| compound | symmetry | system | functional | surface energy [J/m2] |
|---|---|---|---|---|
| (201) As₄Se₃ surface | Pnma, No. 62 | - | r2SCAN+rVV10 | 0.20 |
| HgInAsSe | R3m | (01-18) surface | r2SCAN+rVV10 | 0.51 |
| (101̄1) GaNb₂C MAX phase surface | P6₃/mmc, No. 194 | - | PBEsol | 2.44 |
| Y-Rh-Ag compound YRhAg | Cmcm, No. 63 | (110) surface | r2SCAN | 1.32 |
| Nb-Ni-Zn compound Nb₆Ni₆Zn | R3̄m, No. 166 | (101̄4) surface | r2SCAN | 2.50 |
| NaSi | C2/c | (100) surface | r2SCAN | 0.26 |
| La5Sb3 | P63/mcm | (10-10) surface | r2SCAN+rVV10 | 0.96 |
| (101̄4) Al₂SrAs₂O₇ surface | R32, No. 155 | - | r2SCAN | 0.95 |